Simulation summary

compound & symmetry & system & functional & remark & result \\
\hline
theta-aluminum oxide & - & hafnium–fluorine complex (Hf_Al–F_O), charge -1, spin 1/2, on the O site with 3 Al at a mean 1.83 Å and the Al site with 6 O at a mean 1.93 Å, about C1 symmetry, nucleus: O with 3 Al at 1.76 to 1.81 Å, 3.26 Å from the atom with the most spin & r²SCAN on HSE06 geometries & - & nuclear quadrupole coupling constant of ¹⁷O 3.37 MHz; local spin population from Voronoi analysis 0.049 electrons \\
m-zirconium dioxide & - & gallium–chlorine complex (Ga_Zr–Cl_O), charge -1, spin 1/2, on the O site with 3 Zr at a mean 2.09 Å, about C1 symmetry, nucleus: O with 4 Zr at 2.12 to 2.30 Å, 2.12 Å from the atom with the most spin & hybrid DFT (HSE06) & this charge is never the stable one; the sign means little, as η is near 1 & nuclear quadrupole coupling constant of ¹⁷O 0.30 MHz; η 0.97 \\
monoclinic HfO2 & P21/c & Ti on Hf's site next to interstitial Li, charge -1, spin 1, about C1 symmetry, nucleus: O with 1 Li at 2.14 Å, 3 Hf at 2.16 to 2.22 Å and 1 Ti at 2.29 Å, 2.29 Å from the atom with the most spin & r²SCAN on HSE06 geometries & - & nuclear quadrupole coupling constant of ¹⁷O 0.74 MHz; local spin population from Voronoi analysis 0.029 electrons \\
HfZrO4 & Pc & Co on Hf's site, polar orthorhombic phase, Hf and Zr in alternate (001) planes, charge -3, spin 1, about C1 symmetry, nucleus: O with 1 Zr at 2.01 Å, 1 Hf at 2.04 Å and 1 Co at 2.07 Å, 2.07 Å from the atom with the most spin & r²SCAN on HSE06 geometries & - & nuclear quadrupole coupling constant of ¹⁷O -1.71 MHz; local spin population from Voronoi analysis 0.015 electrons \\
cubic Y2O3 & Ia-3 & F on O's site next to a vacancy of Y, charge -1, spin 1/2, on the Y site with 6 O at a mean 2.28 Å, about C1 symmetry, nucleus: O with 3 Y at 2.28 to 2.40 Å, with the most spin & r²SCAN on HSE06 geometries & this charge is never the stable one & nuclear quadrupole coupling constant of ¹⁷O -14.2 MHz; local spin population from Voronoi analysis 0.788 electrons \\
low quartz (silica) & - & zirconium–zirconium complex (Zr_Si–Zr_Si), charge -1, spin 1/2, about C1 symmetry, nucleus: O with 2 Zr at 1.93 to 1.98 Å, 1.98 Å from the atom with the most spin & PBEsol on HSE06 geometries & a lower, rearranged state exists; the sign means little, as η is near 1 & nuclear quadrupole coupling constant of ¹⁷O -1.34 MHz \\
zircon-type hafnium silicate & - & manganese-for-hafnium substitution, charge -2, spin 5/2, about D2d symmetry, nucleus: O with 1 Si at 1.60 Å, 1 Hf at 2.03 Å and 1 Mn at 2.42 Å, 2.42 Å from the atom with the most spin, mean of 4 alike & r²SCAN on HSE06 geometries & - & nuclear quadrupole coupling constant of ¹⁷O -3.29 MHz; local spin population from Voronoi analysis 0.030 electrons \\
beta-Ga2O3 & C2/m & C on O's site next to Si on Ga's site, charge 0, spin 1/2, on the Ga site with 4 O at a mean 1.84 Å and the O site with 3 Ga at a mean 1.87 Å, about C1 symmetry, nucleus: O with 3 Ga at 1.85 to 1.93 Å, 2.76 Å from the atom with the most spin & r²SCAN on HSE06 geometries & - & nuclear quadrupole coupling constant of ¹⁷O 6.34 MHz; local spin population from Voronoi analysis 0.050 electrons \\
wurtzite zinc oxide & - & indium–copper complex (In_Zn–Cu_Zn), charge +1, spin 1/2, about C1 symmetry, nucleus: O with 1 Cu at 1.91 Å and 3 Zn at 1.95 to 2.01 Å, 1.91 Å from the atom with the most spin & hybrid DFT (HSE06) & the sign means little, as η is near 1 & nuclear quadrupole coupling constant of ¹⁷O -0.78 MHz; η 0.91 \\
rutile TiO2 & P42/mnm & Y on Ti's site, charge 0, spin 1/2, about C1 symmetry, nucleus: O with 3 Ti at 1.95 to 1.99 Å, 2.73 Å from the atom with the most spin & DD-PBE0 on HSE06 geometries & the sign means little, as η is near 1 & nuclear quadrupole coupling constant of ¹⁷O 1.53 MHz \\
MgO & Fm-3m & Al on Mg's site next to B on Mg's site, charge +1, spin 1/2, about Cs symmetry, nucleus: O with 5 Mg at 1.96 to 2.05 Å, 2.76 Å from the atom with the most spin & r²SCAN on HSE06 geometries & - & nuclear quadrupole coupling constant of ¹⁷O 1.53 MHz; local spin population from Voronoi analysis 0.040 electrons \\